La3BiO6 (R-3), gap: HSE06, wavelength: 589, thickness: 500
functional: r2SCAN with independent particles and HSE06's gap, where absorption reaches 1 per μm
remark: by direct transitions alone, 0.16 eV above the indirect gap
threshold energy hν for an absorption coefficient of 1 per micron: 4.03 eV

MgZr3Zn4 (I4/mmm)
functional: r2SCAN
E_form: -0.29 eV/atom

Cs1 O6 Se2 Y1 (Pa-3), (100) surface plane
functional: r2SCAN
surface formation energy: 0.57 J/m2

Ga2 Ru1 Y1 (Pnma)
functional: PBEsol
shear modulus: 35 GPa
modulus of elasticity: 95 GPa

cesium strontium bromide (Pnma)
functional: HSE06
theoretical energy band gap: 5.75 eV

Ba1 La2 O5 Pt1 (P4/mbm)
functional: Boltzmann equation in r2SCAN
fraction of the phonon thermal conductivity carried by interband tunneling at 300 K (r2SCAN BTE): 17.19 %
lattice thermal conductivity anisotropy ratio κ_max/κ_min at 300 K (BTE, r2SCAN): 1.12
worst-direction phonon thermal conductivity kph at 300 K (Boltzmann transport, r2SCAN): 2.46 W/(m K)
mean ratio of phonon line width to phonon frequency at 300 K (DFT-BTE, r2SCAN): 3.05 %
mean phonon thermal conductivity at 300 K calculated with the r2SCAN functional: 2.56 W/(m K)

platinum monosilicide (P212121)
functional: LDA
bulk modulus: 191 GPa

copper aluminium disulphide (R-3m), wavelength: 250, thickness: 2000, diameter: 50, bias: 3, gap: HSE06, bands: semilocal
functional: HSE06, without spin-orbit coupling
theoretical energy gap of the photodiode's absorbing layer: 2.55 eV

Mg4 Na1 P3 (R-3m)
functional: r2SCAN+rVV10
r2SCAN phonon thermal conductivity in the a direction at 300 K from Boltzmann transport theory: 3.41 W/(m K)
component of the lattice thermal conductivity tensor along b at 300 K (DFT-r2SCAN, BTE): 3.41 W/(m K)
lattice thermal conductivity along the c axis at 300 K (BTE, r2SCAN): 1.63 W/(m K)
MFP below which phonons contribute 50% of κ_lat at 300 K (r²SCAN, BTE): 7.6 nm
isotopically pure average lattice thermal conductivity at 300 K (r2SCAN, BTE): 2.84 W/(m K)
proportion of heat-carrying phonon scattering due to four-phonon interactions in an r2SCAN BTE calculation at 300 K: 17.5 %

Co1 Ge1 Nb4 (P4/mcc)
functional: r2SCAN with the coupling to phonons
r2SCAN electronic specific heat coefficient γ, including any spin-orbit correction: 18.76 mJ/(mol K²)

wurtzite-stannite Cu2ZnGeS4 (Pmn21)
functional: AMSET without the carriers' screening of phonons (r2SCAN's bands fitted to HSE06's, with spin-orbit coupling)
μh (AMSET, 600 K): 19 cm2/V·s
p-type PF_max (AMSET, 600 K): 12.4 μW/(cm K²)
S (AMSET, p = 10¹⁹ cm⁻³, T = 600 K): 399 μV K⁻¹
ZT_max (p-type, T = 600 K, κph assumed): 0.40
AMSET hole mobility along the second-best axis at 600 K: 11 cm2/V·s
inverse hole lifetime due to polar phonons in the impurity-free crystal at 600 K: 93.6 per ps

Na4 Ni3 O10 Sb2 (C2/m)
functional: r2SCAN+U
net magnetic moment μ: 0.00 μB/atom

Ge3 Ta5 (I4/mcm)
functional: r2SCAN, from the optical spectrum
Drude plasma energy ħω_p: 4.03 eV

K1 La1 Se4 Si1 (P21)
functional: r2SCAN
bulk modulus: 20 GPa

Ba3In2P4 (C2/c)
functional: r2SCAN
crystallographic density Dx: 4.64 g cm⁻³
signed distance to the hull of all other phases (positive above): -27 meV/atom
cohesive energy per atom: 3.74 eV/atom

Li1 Nb10 O18 (P21/c)
functional: r2SCANh
crystallographic density Dx: 5.75 g cm⁻³
signed distance to the hull of all other phases (positive above): 36 meV/atom

Be4 Cs1 P3 (P4/mmm)
functional: r2SCAN+rVV10
mean atomic volume: 16.9 Å3/atom

Ca5VO6 (C2/m)
functional: r2SCAN
maximum on-site magnetic moment: 2.26 μ_B
volume magnetization μ0M: 0.00 T
energy of the lowest non-ferromagnetic order relative to the ferromagnetic state: -11 meV per magnetic atom

Hg1 Mg4 S5 (R3m)
functional: HSE06
lattice thermal conductivity along the a axis at 300 K from the Boltzmann transport equation with HSE06: 10.69 W/(m K)
κ_lat along the b axis at 300 K from the phonon Boltzmann equation in HSE06: 10.69 W/(m K)
c-axis κl at T = 300 K obtained by solving the BTE at the HSE06 level: 1.49 W/(m K)
thermal-conductivity-weighted median phonon mean free path at 300 K from HSE06 BTE calculations: 24.4 nm
directionally averaged lattice thermal conductivity κL of the isotopically pure crystal at 300 K from the HSE06 phonon BTE: 7.94 W/(m K)
fractional four-phonon scattering rate Γ4/Γ_tot of heat-carrying phonons at 300 K from the HSE06 Boltzmann transport equation (BTE): 18.1 %

SrAu2O4 (I41/a)
functional: r2SCAN
shear modulus: 45 GPa
modulus of elasticity: 119 GPa

Ca1 Ge1 Te2 (Pm)
functional: AMSET without the carriers' screening of phonons (r2SCAN's bands fitted to HSE06's, with spin-orbit coupling)
POP share of the total electron scattering rate at 300 K (pure crystal): 86 %
AMSET n-type PF_best/PF_worst at 300 K and the optimal doping for the best axis: 2.8
maximum n-type power factor along the best axis at 300 K (AMSET): 10.3 μW/(cm K²)
electron conductivity σn at 300 K (10¹⁹ electrons/cm³, AMSET): 130 S/cm
AMSET-calculated mobility at 300 K for an electron concentration of 10¹⁹ cm⁻³: 81 cm2/V·s

LiAlSe2 (Pna21), (120) surface
functional: r2SCAN
surface formation energy: 0.52 J/m2

Ho1 Pt7 Si2 (I4/mmm)
functional: r2SCAN
shear modulus: 73 GPa
modulus of elasticity: 197 GPa

Ca2 N2 Zn1 (I4/mmm), (110) surface plane
functional: r2SCAN
ionization energy: 3.65 eV